## Rh(acac)(cod) adsorbed on Rh(111) precovered with 5.7 CO per nm², 1.57 nm² cell, acac: acetylacetonate, cod: 1,5-cyclooctadiene
rev-vdW-DF2 results
d_min(Rh_ads-Rh_surf): 2.94 Å
closest C(ads)–Rh(surf) contact: 2.18 Å
closest O(ads)–Rh(surf) contact: 2.08 Å
d_max(C-C) within the adsorbate: 1.54 Å
d_max(Rh-O) within the adsorbate: 2.15 Å
d_max(C-O) within the adsorbate: 1.39 Å